First-principles data

| crystal | space group | theory | result |
|---|---|---|---|
| Ag12ZnAl6 | R-3 | r²SCAN | maximum ρλ over the transport axes 16.5 ×10⁻¹⁶ Ω m² |
| Y6PtSn2 | P-62m | r²SCAN | maximum ρλ over the transport axes 84.8 ×10⁻¹⁶ Ω m²; spin polarization of the current 16 % |
| NiPSe | Pmn2_1 | r²SCAN | maximum ρλ over the transport axes 13.4 ×10⁻¹⁶ Ω m² |
| TaRu5 | Cmmm | r²SCAN | maximum ρλ over the transport axes 9.24 ×10⁻¹⁶ Ω m² |